HSE06 hybrid DFT predicts that HgZnCdSSe2 (P1, No. 1) has a lattice parameter along the a axis of 13.83 Å, a b of 4.177 Å, a c of 5.940 Å, a volumetric mass density of 6.080 g/cc, an average distance from each atom to its closest neighbor of 2.463 Å and an avg. distance from Zn to its 4 NNs of 2.452 Å.